DFT results

B2 CoGa in Pm$\bar{3}$m
functional: GGA-PBE
mean density of states in a window of roughly ±0.2 eV centred on E$_F$: 0.614 states/eV per atom
average Fermi velocity: 2.564 10⁵ m/s

HgI in F-43m
functional: DFT-LDA
mean density of states in a window of roughly ±0.2 eV centred on E$_F$: 0.801 states/eV per atom
average Fermi velocity: 3.710 10⁵ m/s